First-principles data

r2SCAN+rVV10 run on cubic CrGa4 (Im-3m, #229) finished: net magnetic moment μ = 0.00 Bohr magnetons per atom